## IrCo (C2/m)
RPBE results
net spin moment: 0.58 μB/atom

## PdNi₅, (100) surface slab, about 8 Å thick ({110} on the underlying cubic axes)
r2SCAN results
net spin moment: 0.71 μB/atom

## WV₂MoO₁₀ (P-4)
PBE+D3(BJ) results
net spin moment: 0.14 μB/atom

## TiCrN2 (P4/mmm), (110) surface, 8.3 Å film
r2SCAN results
net spin moment: 0.71 μB/atom

## NiFe(110) surface (P4/mmm), 3.4 Å film
PBE results
net spin moment: 1.81 μB/atom

## Zr3RuW2Si3 (Amm2)
PBE results
net spin moment: 0.01 μB/atom

## Pt₂Ni₃Cu, (001) surface slab, about 12 Å thick ({101} on the underlying tetragonal axes), with Ir for the outermost Ni
PBEsol results
net spin moment: 0.19 μB/atom

## nickel(311) surface, 5.2 Å film
PBE results
net spin moment: 0.70 μB/atom

## Pt₂Ni, (0001) surface slab, about 13 Å thick ({111} on the underlying cubic axes)
LDA results
net spin moment: 0.49 μB/atom

## BaMn₂P₂(101) surface (I4/mmm), 3.6 Å film
PBEsol results
net spin moment: 1.23 μB/atom

## LiLaVO4 (P4/nmm)
r2SCAN results
net spin moment: 0.14 μB/atom

## NiClI (R3m), sheet, 1 layer
HSE03 results
net spin moment: 0.67 μB/atom

## NiO₈ICl (R3)
LDA results
net spin moment: 0.18 μB/atom

## MoNiSi, (110) surface slab, about 10 Å thick (on the ordered crystal's own axes), with Cr for the outermost Mo
r2SCAN results
net spin moment: 0.68 μB/atom

## CoMnAs₂(100) surface (Pmn2₁), 6.9 Å film
LDA results
net spin moment: 0.71 μB/atom

## MnGaAlSe4 (R3m), sheet, 2 layers
vdW-DF-C09 results
net spin moment: 0.63 μB/atom

## cobalt(II) iodide (P-3m1), two-dimensional structure, 1 layer
LDA results
net spin moment: 0.34 μB/atom

## CoCu₂(001) surface (I4/mmm), 16.5 Å film
PBEsol results
net spin moment: 0.56 μB/atom

## fcc cobalt
LDA results
net spin moment: 1.57 μB/atom
lab value: saturation moment per atom 1.751 μB (β)

## MnCoF₄ (Cmmm)
PBEsol results
remark: not the ground state
net spin moment: 1.33 μB/atom

## Fe3Al (Fm-3m)
PBE results
net spin moment: 1.49 μB/atom
lab value: saturation moment per atom 1.3 μB

## NiPt(10-10) surface (R-3m), 4.7 Å film
PBE results
net spin moment: 0.57 μB/atom

## LaCo2As2 (I4/mmm), (101) surface, 3.8 Å film
PBE results
net spin moment: 0.19 μB/atom

## hexagonal dicobalt phosphide
LDA results
net spin moment: 0.32 μB/atom